1. triclinic Hf3Zr4CN6 (P1), neutral vacant Hf site (site 1 of 3), 28-atom supercell, referenced to the pure elements: HSE06 (remark: doubtful: it includes the strain energy of another functional's geometry) defect formation energy 2.47 eV
2. cubic caesium silver iron chloride: MACE-MPA-0 (machine-learned potential) (remark: not the ground state; without LO-TO splitting) highest-frequency Γ mode without LO–TO splitting 265 cm^-1